Calculated properties

Q: What does r2SCAN+U give for beta-CrPO4 (remark: with a gain too small to trust)?
A: The twist of the spin spiral is 247 ° per nm, the period of the spin spiral is 15 Å and the angle from collinear of the spiral's nearest spins that turn is 64 °.